Q: What does DFT-PBEsol give for InBa2NbO6 (P4/mmm, no. 123)?
A: The formation energy is -2.7 eV/atom.

Q: What does DFT-PBE give for K2ZrWO6 (P4/mmm, no. 123) (remark: doubtful: it includes the strain energy of another functional's geometry)?
A: The formation energy is -2.5 eV/atom.

Task: estimate the DFT-PBE result for Cr2Mn3B2 (C2/c, no. 15).
Answer: formation energy -0.3 eV/atom

Q: What does PBE+U give for SrFe2Ta2O9 (Cmc2_1, no. 36)?
A: The formation energy is -2.8 eV/atom.

Task: estimate the DFT-PBE result for ZrMoCo6 (Pmm2).
Answer: formation energy -0.1 eV/atom

Task: estimate the PBE+U result for Gd6Tl23B (Fm-3m, no. 225).
Answer: formation energy 0.0 eV/atom

Q: What does MACE-MPA-0 (machine-learned potential) give for Ni5Au7AgSb3 (Amm2, no. 38)?
A: The formation energy is 0.1 eV/atom.

Task: estimate the LAK result for GaGe2SbTe5 (P3m1, no. 156) (remark: doubtful: it includes the strain energy of another functional's geometry).
Answer: formation energy 0.0 eV/atom